DFT results

According to ωB97M-V//ωB97X-D3(BJ), dissociative electron attachment to gas-phase GeCl2 yielding Cl⁻ and GeCl (remark: not checked against measurements) has a 0 K thermochemical threshold energy of 0.48 eV.
According to CCSD(T)//ωB97X-D3(BJ), the gas-phase EI fragmentation RhOF2 + e⁻ → [RhOF]⁺ + F + 2e⁻ (remark: not checked against measurements; some of this molecule's thresholds have a large triples correction) has a 0 K thermochemical threshold energy of 13.58 eV.